Task: estimate the r²SCAN molecular dynamics result for the recoil ejection of OH from the surface of rearranged form of bare monoclinic HfO2(001), then modified (added HCl: 0.9 per nm²) (kick along the outward normal to the group OH as a whole, which has 2 O-Hf bonds to the surface and whose O lies 0.94 Å below the highest atom, 1.06 nm² cell at 0 K, one trajectory after a recoil of 7.646 eV).
Answer: largest force drawing OH back toward the surface 4.04 eV/Å, distance risen by the OH when the restoring force peaks 0.71 angstrom, polar ejection angle θ of OH at the moment of escape 28 degrees, lateral kinetic energy of OH as it clears the surface 0.18 eV, E_kin (rot. + vib.) of the outgoing OH as it escapes the surface 0.12 eV and substrate kinetic energy as OH escapes from the surface 0.36 eV